gaseous MoCp2(OH)2⁺, doublet, cation of: bis(cyclopentadienyl)dihydroxomolybdenum | ωB97X-D3(BJ) | highest Hirshfeld spin population on one cyclopentadienyl ligand: 0.03 | Hirshfeld spin population on each OH ligand: 0.08
gaseous MoCp2Me2⁻, doublet, anion of: bis(cyclopentadienyl)dimethylmolybdenum | ωB97X-D3(BJ) | highest Hirshfeld spin population on one cyclopentadienyl ligand: 0.21 | spin population (Hirshfeld) of each Me ligand: 0.02
gaseous TiCp2Me⁻, triplet, anion of: bis(cyclopentadienyl)(methyl)titanium | ωB97X-D3(BJ) | highest Hirshfeld spin population on one cyclopentadienyl ligand: 0.21 | methyl Hirshfeld spin population: 0.04